Computed values

Al3Pt2Sr [C2/m]
functional: DFT (r2SCAN)
elastic constant (C11): 180 GPa
elastic constant (C12): 76.0 GPa
elastic constant (C13): 70.6 GPa
elastic constant (C22): 180 GPa
elastic constant (C23): 80.4 GPa
elastic constant (C33): 137 GPa

SnNi2Ce2 [Immm]
functional: DFT (r2SCAN)
states at the Fermi level per eV per atom of its element (Ce 5d): 0.54
states at the Fermi level per eV per atom of its element (Ce 4f): 1.83
states at the Fermi level per eV per atom of its element (Ni 3d): 0.36
states at the Fermi level per eV per atom of its element (Sn 5s): 0.029
states at the Fermi level per eV per atom of its element (Sn 5p): 0.25

NiAu2(NH3)2(CN)4 [C2/c]
functional: r2SCAN+rVV10
bulk modulus: 28 GPa

Zn2Ag [Cmcm]
functional: DFT (r2SCAN)
interband ε2 (3 eV): 16
interband ε2 (5 eV): 2.8

NdPr2LaN4 [P2/m]
functional: DFT (r2SCAN)
remark: 4f levels left out
energy above hull: 6 meV/atom
density: 7.24 g/cm³

C20H18N8NiS4 [P-1]
functional: r2SCAN+rVV10
electrons per atom (filled shells, Ni 3d): 8.7
band centre from the valence band top (filled shells, Ni 3d): -1.90 eV
electrons per atom (filled shells, C 2p): 2.5
band centre from the valence band top (filled shells, C 2p): -6.22 eV
electrons per atom (filled shells, N 2p): 3.3
band centre from the valence band top (filled shells, N 2p): -5.85 eV

Li2MgPd4Al [R-3m]
functional: DFT (r2SCAN)
field gradient Vzz (Li): 0.00 ×10²¹ V/m²
field gradient Vzz (Mg): 0.07 ×10²¹ V/m²
field gradient's asymmetry (Mg): 0.00
quadrupole coupling size (Mg): 0.315 MHz
highest NQR line (Mg): 0.095 MHz
field gradient Vzz (Al): -0.28 ×10²¹ V/m²

ZrVNi [Amm2]
functional: DFT (r2SCAN)
mean Bader charge (Zr): 1.21 e
mean Bader charge (V): -0.02 e
mean Bader charge (Ni): -1.20 e